First-principles data

When the band of the rock of NH2 bonded to Si (2 modes per cell) at the reacting site after the step N-H* + HfCl4 → N-HfCl3* + HCl on dimerized Si(100)-(2×1) slab with one Si–NH₂ and one Si–H bond per dimer (all Si–NH₂ on the same side of the row) (1.2 nm² surface cell) is calculated with rev-vdW-DF2 (remark: not checked against measurements; the product may have lower forms), the IR intensity per cell from the dynamic dipole normal to the surface is 0.9 km/mol.
When one triplet O2 molecule in a-Al₂SiO₅ (deepest energy well in a single cell, centered 2.72 Å from the closest atom of the undisturbed matrix, with a closest contact of 2.67 Å between O and Al) is calculated with r²SCAN+rVV10 (remark: not checked against measurements; a learned potential made the glass; the search can miss sites where the gas takes an electron or reacts), the ΔE_sol (free gas → dissolved state, negative if exothermic) is -0.31 eV and the ZPE correction to E_sol is 0.03 eV.